Compound	Case	Theory	Remark	Isotropic Si-29 hyperfine coupling constant of the atom with the largest spin density, charge state 0 [MHz]
O vacancy with added F near the SiO2/Si(001) interface (model 3)	at a depth of 0.4 Å in amorphous SiO2 from interface 1	HSE06	one site in one model; the passivant doesn't stay bonded at the defect; its rebonding leaves an atom further out short of a bond; its depth differs with its charge; this method missed its lab check	-255.1
an O vacancy with added Cl near the interface of SiO2 on Si3N4	0.2 Å into the amorphous Si3N4 from interface 1	HSE06	one site in one model; this method missed its lab check	-784.3